the transition state in the aqueous cleavage of the Al-N bond of Al(OH)F(H2O)-NHAl(OH)2(H2O) (a cluster model of AlN) by water, 3 further explicit waters, in pure water, hydrolysis; at this point: Al-N breaks | ωB97M-V/SMD//B3LYP-D4 | bond order (Wiberg) of the Al–N linkage to the departing fragment: 0.12 | IAO partial charge of the central Al: 1.53 e | net atomic charge of the leaving N from IAO population analysis: -1.07 e